Simulation summary

r2SCAN+U+rVV10 gives CrCl3·6H2O (R-3c) an electron mass (in the ab plane) of 23 m_e and an electron mass (along c) of 14 m_e. r2SCAN+rVV10 predicts that RbCdP (P-6m2) has a hole mass (in the ab plane) of 0.29 m_e and a hole mass (along c) of 8.1 m_e. r2SCAN+rVV10 gives Tl2UO2(TeO3)2 (#14) an electrons per atom (filled shells, O 2p) of 4.7 and a band centre from the valence band top (filled shells, O 2p) of -2.67 eV. r2SCAN gives La2ScCu2 (#127) an electrons per atom (filled shells, La 5d) of 2.6, a band centre from the Fermi level (filled shells, La 5d) of -1.62 eV, an electrons per atom (filled shells, La 4f) of 0.2, a band centre from the Fermi level (filled shells, La 4f) of -1.26 eV, an electrons per atom (filled shells, Sc 3d) of 1.6 and a band centre from the Fermi level (filled shells, Sc 3d) of -0.92 eV. r2SCAN predicts that TiRh5In4 (P4/mmm) has a colour CIELAB (L*) of 74, a colour CIELAB (a*) of 2, a colour CIELAB (b*) of 2 and a colour CIELAB (C*) of 3. r2SCAN+rVV10 gives Ce2NSBr2 (#26) an energy above hull of 112 meV/atom, a cohesive energy of 5.30 eV/atom and a density of 5.30 g/cm³. r2SCAN predicts that Ni2MnTe3 (#12) has a states at Fermi level with spin-orbit coupling of 0.66 per eV per atom. r2SCAN predicts that Y3Cu4As4O2 (#139) has a permittivity at 633 nm (ε1) of 16 and a permittivity at 633 nm (ε2) of 20. r2SCAN+U predicts that CrSb(SeO3)4 (P21/c) has an elastic constant (C11) of 69.1 GPa, an elastic constant (C12) of 35.1 GPa, an elastic constant (C13) of 35.1 GPa, an elastic constant (C22) of 69.9 GPa, an elastic constant (C23) of 35.4 GPa and an elastic constant (C33) of 68.4 GPa. r2SCAN+rVV10 predicts that C20H13IO2S (#2) has a hole mass (at 18° from [1−11]) of 5.2 m_e, a hole mass (at 23° from the normal to the ac plane) of 12 m_e and a hole mass (at 9° from [10−1]) of 36 m_e. r2SCAN gives Zr3CoAl3Sn2 (P-62m) a quadrupole coupling size (Co) of 12.4 MHz, a highest NQR line (Co) of 2.66 MHz, a field gradient Vzz (Al) of -2.38 ×10²¹ V/m², a field gradient's asymmetry (Al) of 0.67, a quadrupole coupling size (Al) of 8.44 MHz and a highest NQR line (Al) of 2.36 MHz. r2SCAN predicts that ScTaRu (#63) has a states at Fermi level with spin-orbit coupling of 0.82 per eV per atom and a cohesive energy with spin-orbit coupling of 6.30 eV/atom. r2SCAN gives Sc6PdAl5 (#65) a states at the Fermi level of 0.61 per eV per atom. HSE06 gives RbLi2TeCl (#107) a calculated least direct gap of 3.23 eV, a calculated band gap with spin-orbit coupling of 2.95 eV and a calculated least direct gap with spin-orbit coupling of 2.98 eV. r2SCAN+rVV10 predicts that Cu2SbTe2 (#194) has an absorption of a small sphere in water (400 to 700 nm) of 15 μm²/μm³ and an absorption of a small sphere in water (700 to 1350 nm) of 3.2 μm²/μm³. r2SCAN+rVV10 gives La5Ge2Se2 (#64) a nearest neighbours (Ge–Ge) of 2.93 Å, a nearest neighbours (La–Se) of 3.05 Å and a nearest neighbours (La–Ge) of 3.13 Å.